Simulation summary

WMo2S6 (space group P3m1), ε_[11-20] = -1%, uniaxial / PBE+D3(BJ) / calculated band gap 0.8 eV
BeZn3S4 (space group P3m1) / DFT (LDA) / mean electron effective mass 0.21 m_e
CdI2-type nickel dioxide, +1% isotropic strain within the (0001) plane / GW (G0W0 from PBE) / calculated band gap 1.4 eV
Dy3Fe4Ni9B2 (space group P6/mmm) / DFT-PBE / lattice constant a 4.993 Å / lattice constant c 10.89 Å